| Compound | Space group | Method | E_mix (ref. GaAlTeS and GaAlSeS, both P3m1) [meV per atom] |
|---|---|---|---|
| Al4Ga4Te3SeS4 | P3m1 | HSE06+D3 | 1.228 |